bare Cu(100), reaction Hf(NMe2)4 → C8H23HfN4* + H* (by C-H scission; Hf(NMe2)4 = tetrakis(dimethylamido)hafnium) at a full inhibitor layer of butanethiol (bound by BuSH → C4H9S* + ½ H2; 5.9 per nm²), 1.01 nm² cell, gas at 10 Pa | transition-state theory on rev-vdW-DF2//r²SCAN+rVV10 (remark: not checked against measurements; a surface atom is drawn up, over an unknown barrier; from a constrained structure, not a true saddle; the final products' energy is unknown; with estimated vibrations) | log10 of the net turnover frequency in s⁻¹ at 150 °C, neglecting competing reactions: -48.1 | log10 of the net turnover frequency in s⁻¹ at 250 °C, neglecting competing reactions: -39.9 | log10 of the net turnover frequency in s⁻¹ at 350 °C, neglecting competing reactions: -34.3
amorphous Si3N4 with 4.3 NH2 and 4.3 NH per nm², reaction [C6H12BO2]* + Ru(tmm)(CO)3 → [C6H12BO2]Ru(tmm)(CO)2* + CO (Ru(tmm)(CO)3 = tricarbonyl(trimethylenemethane)ruthenium) at a full inhibitor layer of pinacolborane (bound by HBpin + H* → BC6H12O2* + H2; 1.7 per nm²), less one molecule per cell,, 1.16 nm² cell, gas at 10 Pa | transition-state theory on r²SCAN+rVV10 (remark: not checked against measurements; its edge-sharing tetrahedra may be unusually reactive; one patch of a glass that a learned potential made; the slab has a lower form; with estimated vibrations) | log₁₀ of the Arrhenius prefactor for the surface reaction starting from the adsorbed state, in s⁻¹, at 250 °C: 13.6 | log10 of the forward rate constant from the adsorbed state (s⁻¹) at 250 °C: -6.0
pristine (100) surface of TiN, reaction Ru(EtCp)(NC4H4) → Ru(EtCp)* + NC4H4* (Ru(EtCp)(NC4H4) = (ethylcyclopentadienyl)(pyrrolyl)ruthenium), surface cell area 1.16 nm², p = 10 Pa | transition-state theory on rev-vdW-DF2//r²SCAN+rVV10 (remark: this method missed its lab check on sticking probabilities; a higher saddle may lie on the way; a lower, reacted state exists; an approximate top, which may be no true saddle; with estimated vibrations) | log10 of the net turnover frequency in s⁻¹ at 150 °C, neglecting competing reactions: -0.3 | log10 of the net turnover frequency in s⁻¹ at 250 °C, neglecting competing reactions: 1.0 | log10 of the net turnover frequency in s⁻¹ at 350 °C, neglecting competing reactions: 0.7 | log10 of the net turnover frequency in s⁻¹ at 450 °C, neglecting competing reactions: 0.4
amorphous Ta₂O₅ at 4.7 OH per nm² with surface O-MoOF₃* formed via O-H* + MoOF₄ → O-MoOF₃* + HF, reaction MoOF3* + H2 → MoHF3(OH)*, 1.27 nm² periodic slab model | r²SCAN+rVV10 (remark: one patch of a glass that a learned potential made; the precursor's own reaction is doubtful; the slab has a lower form) | Bader atomic charge of the Mo atom taking part in the reaction, at the transition state: 2.86 e | Bader atomic charge of the O atom taking part in the reaction, at the transition state: -0.85 e
disordered RuO₂/Ru(0001) with 3.8 OH nm⁻², a stand-in for ruthenium's native oxide, reaction O-H* + Ti(NMe2)4 → O-Ti(NMe2)3* + HNMe2 (Ti(NMe2)4 = tetrakis(dimethylamido)titanium), 1.57 nm² periodic slab model | rev-vdW-DF2//r²SCAN+rVV10 (remark: r2SCAN+rVV10 missed its lab check on barriers; a structure isn't fully relaxed; includes a change of the surface's moments; includes a rearrangement of the surface; its electronic state is in doubt; one patch of a glass that a learned potential made) | activation energy Ea referenced to the adsorbed state: 0.45 eV
4H-SiC(0001), with one H on each top Si atom, reaction Si-H* + Hf(OtBu)4 → Si-Hf(OtBu)3* + tBuOH (Hf(OtBu)4 = tetrakis(tert-butoxo)hafnium), 1.56 nm² cell, gas at 10 Pa | transition-state theory on ωB97M-V//r²SCAN+rVV10 (remark: r2SCAN+rVV10 missed its lab check on sticking probabilities; from a constrained structure, not a true saddle; on the hexagonally stacked one of this polytype's two terraces; with estimated vibrations) | Arrhenius Ea of the reaction from the adsorbed state at 250 °C: 2.23 eV | log10 of the forward rate constant from the adsorbed state (s⁻¹) at 250 °C: -12.8 | base-10 logarithm of the reactive sticking coefficient, 250 °C: -24.1
bare Mo(110), reaction InCp → In* + C5H5* (InCp = (cyclopentadienyl)indium) at a full inhibitor layer of butanethiol (bound by BuSH → C4H9S* + ½ H2; 5.9 per nm²), 1.54 nm² cell | rev-vdW-DF2//r²SCAN+rVV10 (remark: not checked against measurements; other bonds change too; the inhibitors move aside, over an unknown barrier) | final-state energy with products adsorbed, relative to reactants at infinite separation: 1.54 eV
amorphous HfO₂ with 6.7×10¹⁴ OH/cm², HfCl4 adsorbed on a full inhibitor layer of benzoic acid (bound by PhCOOH + OH* → C7H5O2* + H2O; 5.0 per nm²), less one molecule per cell,, 1.19 nm² periodic slab model | transition-state theory on optB88-vdW//r²SCAN+rVV10 (remark: not checked against measurements; one patch of a glass that a learned potential made; with estimated vibrations) | Ea(molecular desorption, 250 °C) in the Arrhenius rate law: 0.56 eV | 150 °C rate constant for desorption as the intact molecule, as log10(k/s⁻¹): 9.7 | 250 °C rate constant for desorption as the intact molecule, as log10(k/s⁻¹): 11.0 | 350 °C rate constant for desorption as the intact molecule, as log10(k/s⁻¹): 11.9
bare W(110), reaction [C4H9S]* + Hf(NEtMe)4 → NEtMe* + [C4H9S]Hf(NEtMe)3 (Hf(NEtMe)4 = tetrakis(ethylmethylamido)hafnium) at a full inhibitor layer of butanethiol (bound by BuSH → C4H9S* + ½ H2; 6.1 per nm²), 1.48 nm² cell, gas at 10 Pa | transition-state theory on r²SCAN+rVV10 (remark: not checked against measurements; an inhibitor lifts off the surface, over an unknown barrier; from a constrained structure, not a true saddle; the final products' energy is unknown; with estimated vibrations) | log10 of the net turnover frequency in s⁻¹ at 150 °C, neglecting competing reactions: -112.8 | log10 of the net turnover frequency in s⁻¹ at 250 °C, neglecting competing reactions: -92.6 | log10 of the net turnover frequency in s⁻¹ at 350 °C, neglecting competing reactions: -78.9
methylated a-SiO₂ representing SiOCH, with surface densities of 2.8 nm⁻² for Si-CH₃ and 1.4 nm⁻² for OH, reaction OH* + PhPO3H2 → C6H6O3P* + H2O (PhPO3H2 = phenylphosphonic acid), surface cell area 1.45 nm², p = 10 Pa | transition-state theory on HSE06-D3(BJ)//r²SCAN+rVV10 (remark: r2SCAN+rVV10 missed its lab check on sticking probabilities; a higher saddle may lie on the way; one patch of a glass that a learned potential made; the slab may have a lower form) | Arrhenius Ea of the reaction from the adsorbed state at 250 °C: 1.08 eV | log10 of the forward rate constant from the adsorbed state (s⁻¹) at 250 °C: 2.0 | log10(k_rev/s⁻¹) at 250 °C: 6.9 | base-10 logarithm of the reactive sticking coefficient, 250 °C: -3.2
pristine (110) surface of NiAl, MoO2Cl2 adsorbed on a full inhibitor layer of aniline (bound by aniline → C6H6N* + ½ H2; 4.3 per nm²), less one molecule per cell,, surface cell area 0.92 nm², p = 10 Pa | transition-state theory on r²SCAN+rVV10 (remark: not checked against measurements; with estimated vibrations) | log₁₀ of the equilibrium fractional surface coverage of the undissociated molecule at 400 °C, reactions excluded: 0.0
bare Ru(0001), bis(ethylcyclopentadienyl)ruthenium adsorbed on a full inhibitor layer of phenol (bound by phenol → C6H5O* + ½ H2; 2.5 per nm²), less one molecule per cell,, 1.57 nm² cell | transition-state theory on rev-vdW-DF2//r²SCAN+rVV10 (remark: not checked against measurements; with estimated vibrations) | Ea(molecular desorption, 250 °C) in the Arrhenius rate law: 0.77 eV | 150 °C rate constant for desorption as the intact molecule, as log10(k/s⁻¹): 9.1 | 250 °C rate constant for desorption as the intact molecule, as log10(k/s⁻¹): 10.9 | 350 °C rate constant for desorption as the intact molecule, as log10(k/s⁻¹): 12.0
Rh (111), bare, reaction Hf(NMe2)4 → C8H23HfN4* + H* (by C-H scission; Hf(NMe2)4 = tetrakis(dimethylamido)hafnium) at a full inhibitor layer of aniline (bound by aniline → C6H6N* + ½ H2; 3.0 per nm²), less one molecule per cell,, 0.99 nm² periodic slab model | r²SCAN+rVV10 (remark: r2SCAN+rVV10's magnetism here may be an artefact) | C–H distance between the reacting atoms in the transition state: 1.53 Å | H–Rh distance between the reacting atoms in the transition state: 1.67 Å | C–Rh distance between the reacting atoms in the transition state: 2.48 Å
hydroxylated monoclinic ZrO2(-111), with 4.5 bridging OH per nm², carrying the product of Ru(chd)(CO)3 → Ru(chd)(CO)2* + CO, reaction Ru(chd)(CO)2* + H2 → Ru(chd)(CO)(H2)* + CO, 1.33 nm² periodic slab model | r²SCAN+rVV10 | Ru–H bond length of the newly formed bond in the product: 1.78 Å
amorphous TiO₂ with 4.1×10¹⁴ OH/cm², reaction [C5H7O2]* + TiCl4 → Cl* + [C5H7O2]TiCl3* at a full inhibitor layer of acetylacetone (enol) (bound by Hacac + OH* → C5H7O2* + H2O; 2.0 per nm²), less one molecule per cell,, surface cell area 1.46 nm², p = 10 Pa | transition-state theory on HSE06-D3(BJ)//r²SCAN+rVV10 (remark: not checked against measurements; from a constrained structure, not a true saddle; one patch of a glass that a learned potential made; the product can fall back, so it assumes a further step that takes 1 s; with estimated vibrations) | log10 of the net turnover frequency in s⁻¹ at 150 °C, neglecting competing reactions: -5.9 | log10 of the net turnover frequency in s⁻¹ at 250 °C, neglecting competing reactions: -6.0 | log10 of the net turnover frequency in s⁻¹ at 350 °C, neglecting competing reactions: -7.1
wurtzite CoO(0001) with 5.7 bridging OH per nm² (a model of native cobalt oxide), reaction Mo(C6H6)2 → Mo(C6H6)* + C6H6, 1.40 nm² periodic slab model | HSE06-D3(BJ)//r²SCAN+rVV10 (remark: r2SCAN+rVV10 missed its lab check on barriers; a lower path may exist) | activation energy Ea referenced to the adsorbed state: 1.09 eV
ZnO(0001) (wurtzite, hydroxylated, bridging OH 5.6/nm²), reaction HfCl4 → HfCl3* + Cl* at a full inhibitor layer of butanethiol (bound by BuSH + OH* → C4H9S* + H2O; 5.5 per nm²), 1.44 nm² periodic slab model | r²SCAN+rVV10 (remark: an unconfirmed saddle; other bonds change too; the polar slab has an unscreened field) | Bader atomic charge of the O atom taking part in the reaction, at the transition state: -1.29 e | Bader atomic charge of the Zn atom taking part in the reaction, at the transition state: 1.25 e | Bader atomic charge of the Hf atom taking part in the reaction, at the transition state: 2.40 e | Bader atomic charge of the Cl atom taking part in the reaction, at the transition state: -0.67 e
hydroxylated h-La₂O₃(0001) with 10.0 OH nm⁻², bis(ethylcyclopentadienyl)ruthenium adsorbed on a full inhibitor layer of butanethiol (bound by BuSH + OH* → C4H9S* + H2O; 5.8 per nm²), 1.20 nm² periodic slab model | transition-state theory on optB88-vdW//r²SCAN+rVV10 (remark: not checked against measurements; crowded by its periodic images; the slab has a lower form; the surface has many forms, and lower ones may exist; with estimated vibrations) | 150 °C rate constant for desorption as the intact molecule, as log10(k/s⁻¹): 10.4 | 250 °C rate constant for desorption as the intact molecule, as log10(k/s⁻¹): 11.9 | 350 °C rate constant for desorption as the intact molecule, as log10(k/s⁻¹): 12.9
unpassivated (010)-oriented NiSi (Pnma axes, with b the smallest lattice constant), reaction Hf(NMe2)4 → C8H23HfN4* + H* (by C-H scission; Hf(NMe2)4 = tetrakis(dimethylamido)hafnium) at a full inhibitor layer of butanethiol (bound by BuSH → C4H9S* + H*; 4.4 per nm²), less one molecule per cell,, surface cell area 1.13 nm², p = 10 Pa | transition-state theory on rev-vdW-DF2//r²SCAN+rVV10 (remark: not checked against measurements; a product has no bond to the surface, and might desorb; assumes that the H is carried off; crowded by its periodic images; the inhibitors move aside, over an unknown barrier; the reference layer relaxed to a lower form; the slab has a lower form; with estimated vibrations) | log10 of the net turnover frequency in s⁻¹ at 150 °C, neglecting competing reactions: -24.8 | log10 of the net turnover frequency in s⁻¹ at 250 °C, neglecting competing reactions: -21.7 | log10 of the net turnover frequency in s⁻¹ at 350 °C, neglecting competing reactions: -19.5
OH/H₂O-terminated GaN(0001), with OH on 3/4 and H₂O on 1/4 of the topmost Ga atoms, tricarbonyl(trimethylenemethane)ruthenium adsorbed, 1.05 nm² periodic slab model | r²SCAN+rVV10 (remark: the polar slab has an unscreened field; the slab has a lower form) | change in the surface-normal dipole moment per cell on adsorption, positive if its positive end is on the vacuum side: 0.11 e Å | shift in the adsorption energy due to zero-point vibrations: 0.02 eV | harmonic-limit adsorption entropy at 250 °C, 1 bar: -173 J/(mol K)
clean c-TaN(100), distorted, reaction Ru(acac)3 → Ru(acac)2* + acac* (Ru(acac)3 = tris(acetylacetonato)ruthenium), 1.54 nm² periodic slab model | RPBE//r²SCAN+rVV10 (remark: not checked against measurements; a structure isn't fully relaxed; its electronic state is in doubt; the ideal slab's distortion is peculiar to this cell) | ΔE_rxn (separated reactants → adsorbed products, surface annealed): -4.22 eV
Si(100)-(2×1), with one H on each dimer atom, carrying the product of MoOF4 → MoOF4* (with new covalent bonds, with further changes of bonds), H2 adsorbed, 1.18 nm² periodic slab model | HSE06-D3(BJ)//r²SCAN+rVV10 (remark: not checked against measurements; the precursor's own reaction is doubtful) | molecular E_ads, negative for exothermic adsorption: -0.06 eV
amorphous Al2O3 with 7.2 OH per nm², reaction O-H* + GaCl3 → O-GaCl2* + HCl at a full inhibitor layer of aniline (bound by aniline + OH* → C6H6N* + H2O; 4.5 per nm²), 1.11 nm² cell, gas at 10 Pa | transition-state theory on ωB97M-V//r²SCAN+rVV10 (remark: not checked against measurements; from a constrained structure, not a true saddle; one patch of a glass that a learned potential made; the slab has a lower form; the top may be a constrained point on the way into the layer; with estimated vibrations) | log10 of the forward rate constant from the adsorbed state (s⁻¹) at 250 °C: 0.9 | log10(k_rev/s⁻¹) at 250 °C: 1.5 | base-10 logarithm of the reactive sticking coefficient, 250 °C: -13.5
amorphous WO₃ slab with a surface OH density of 4.1 per nm², modeling the native oxide on tungsten, reaction C4H10O3P* + H* → C4H10 + HO3P* at a full inhibitor layer of butylphosphonic acid (bound by BuPO3H2 + OH* → PC4H10O3* + H2O; 1.4 per nm²), 1.46 nm² periodic slab model | transition-state theory on r²SCAN+rVV10 (remark: this method missed its lab check on layers' densities and losses; a lower path may exist; one patch of a glass that a learned potential made; other bonds change too; with estimated vibrations) | log10 of the net turnover frequency in s⁻¹ at 150 °C, neglecting competing reactions: -19.7 | log10 of the net turnover frequency in s⁻¹ at 250 °C, neglecting competing reactions: -13.4 | log10 of the net turnover frequency in s⁻¹ at 350 °C, neglecting competing reactions: -9.2 | log10 of the net turnover frequency in s⁻¹ at 450 °C, neglecting competing reactions: -6.1